Simulation summary

Task: estimate the r2SCAN ΔSCF on r2SCAN+rVV10 geometries result for a C atom (in C4H8O; bonded to 2 H and 2 C; one of 2 alike) of reacted butanal (inserted into a surface Si-O bond) on amorphous SiO2 with 4.1 F per nm² (coverage 0.69 per nm²) (remark: not checked against measurements; one small patch, and a learned potential made the glass; the surface is metastable, as it has a lower form; other products may be lower).
Answer: core-level C 1s binding-energy shift (relative to C bonded to 2 H and 2 C in gaseous butanal, a mean over 2 such atoms) -0.66 eV, initial-state part of the C 1s shift (relative to C bonded to 2 H and 2 C in gaseous butanal, a mean over 2 such atoms) 0.23 eV and final-state (screening) part of the C 1s shift (relative to C bonded to 2 H and 2 C in gaseous butanal, a mean over 2 such atoms) -0.89 eV

Task: estimate the PBE0-D3(BJ)//ωB97X-D3(BJ) result for gaseous Cr(CO)3 (name: tricarbonylchromium) (remark: a ground state's spin is unsure).
Answer: electron affinity E(optimized neutral) − E(optimized anion) 1.39 eV